L12 Ni3Mn; TPSS; E_f -0.12 eV atom⁻¹
monoclinic HfZr4TiN6 (Cm), (100) biaxial strain, ε = -2.4%; DFT (PBE); D(E) averaged from about 0.4 eV below to about 0.4 eV above EF 0.297 states/eV per atom; strain-induced change in total energy 19.64 meV atom⁻¹; mean biaxial stress (tension positive) -11.55 GPa
rhombohedral SrSc2HfO6 (R32); DFT-LDA; calculated bandgap energy 2.83 eV
monoclinic BiSb (bismuth antimonide) (P2/c), (001) biaxial strain, ε = +0.5%; DFT (PBEsol); strain-induced change in total energy 0.575 meV atom⁻¹; mean biaxial stress (tension positive) 0.567 GPa
orthorhombic perovskite potassium niobium oxide, +1% axial strain in the [100] direction; DFT (PBE); calculated bandgap energy 2.11 eV
Al2Se2ClBr (Pmm2), +2.4% biaxial strain in the (001) plane; PBE+D3(BJ); static k value 25.9
orthorhombic Ti4RhAl7 (Pmmm); DFT (PBE); V/N 15.7 Å³ per atom
Hf4TiC2N3 (R3m), +1.5% uniaxial strain along [0001], other dimensions held; DFT (PBE); D(E) averaged from about 0.2 eV below to about 0.2 eV above EF 0.260 states/eV per atom
orthorhombic Bi2WO6 (BWO) (Cmce); HSE06@PBE; calculated minimum direct band gap 2.176 eV
Ag2SiTeO6 (R3), +2.4% biaxial strain in the (0001) plane; DFT-LDA; V/N 12.1 Å³ per atom
orthorhombic Fe4Pt3Pd (Cmmm); DFT (PBE); D(E) averaged from about 0.2 eV below to about 0.2 eV above EF 0.665 states/eV per atom; spin polarisation of the electronic states near the Fermi level -46.08 %; maximum site-projected spin moment 2.945 μB
SrAl2HfO6 (P-3m1); MACE-MPA-0 (machine-learned potential); V/N 12.2 Å³ per atom